r2SCAN+rVV10 gives monolayer HfOBr₂ in the NbOI₂ structure (relaxed from a polar start) (remark: not checked against measurements; it has no polar well; another form is lower than the polar one) a Hf–O bond length at 6-coordinated Hf of 1.97 Å and a Hf–Br bond length at 6-coordinated Hf of 2.69 Å.